Simulation summary

Crystal  Symmetry  Theory  Plasma frequency ωp [eV]  Fermi-surface rms average of vF [×10⁵ m/s]  ρλ [×10⁻¹⁶ Ω m²]  Smallest intraband plasma frequency [eV]  Highest plasma frequency ωp in any direction [eV]  ρλ product along the best axis [×10⁻¹⁶ Ω m²]
Ca3Rh9Sn3Si2  P-62m  DFT-r2SCAN  2.32  3.16  33.9  1.80  3.11  18.4
YPt2GaGe  P4/nmm  DFT-r2SCAN  4.26  5.34  15.5  1.77  5.07  11.0
orthorhombic Ga₄In₂Mg  Cmmm  DFT-r2SCAN  8.33  12.3  9.21  7.12  8.91  8.21
La2ScSb3  C2/m  r2SCAN+rVV10  1.67  5.43  96.9  1.63  1.71  93.1